At the HSE06 hybrid DFT level, Cu1 I1 O6 Sr1 (#149) (-0.75% uniaxial strain along [1-100]) shows a frequency of the lowest Γ-point optical mode (negative values denote imaginary frequencies) of 120.7 cm-1.